| formula | symmetry | functional | result |
|---|---|---|---|
| ZrPdNiSi2 | I-4m2, #119 | SCAN | theoretical energy band gap 0.00 eV |
| ScRhH6 | R-3m | DFT-HSE06 | theoretical direct band gap 1.378 eV |
| In2BNP2 | Cm, #8 | MACE-MPA-0 (machine-learned potential) | K0 70 GPa |
| Si6Ge5C | P31m, #157 | GFN1-xTB (tight binding) | volume 20.5 Å³/atom |